Crystal; Symmetry; Case; Theory; Atomic volume [Å³/atom]
Ti4InAs3 (titanium indium arsenide); #194; -; MACE-MPA-0 (machine-learned potential); 18.1
CMn2; #12; spins up-up-down-down; PBEsol; 9.3
Hg5Se3Te2; #44; at 1 GPa; Stillinger-Weber (force field); 29.7
PbHgS2; P3m1; at 2 GPa; SevenNet-l3i5 (machine-learned potential); 29.8